Simulation summary

r²SCAN gives Ag2Sr2Ba3 [C2/m] a nearest-neighbour bond length d(Sr–Ag) of 3.30 Å and a nearest-neighbour bond length d(Ba–Ag) of 3.47 Å.
r²SCAN predicts that Cu2Ni5Fe [I4/mmm] has a nearest-neighbour bond length d(Fe–Ni) of 2.45 Å, a nearest-neighbour Ni–Ni distance of 2.45 Å and a nearest-neighbour bond length d(Ni–Cu) of 2.50 Å.
r²SCAN predicts that Cd2K2Ge2O7 [P-31m] has a nearest-neighbour bond length d(Ge–O) of 1.75 Å, a nearest-neighbour bond length d(Cd–O) of 2.32 Å and a nearest-neighbour bond length d(K–O) of 2.86 Å.
r²SCAN predicts that Ce2PH4 [R-3m] has a nearest-neighbour bond length d(Ce–H) of 2.27 Å, a nearest-neighbour H–H distance of 2.38 Å and a nearest-neighbour bond length d(P–H) of 2.87 Å.